Calculated properties

orthorhombic Bi2S3 (bismuth sulfide) in Pnma | HSE06+D3 | calculated least direct gap: 1.92 eV | density: 7.23 g/cm³ | energy above competing phases: -90 meV/atom [measured: density 6.8 g/cm³ (bismuthinite, specific gravity of mineral); Bi2S3 (Pnma): smallest direct gap 1.7 eV (electrodeposited film)]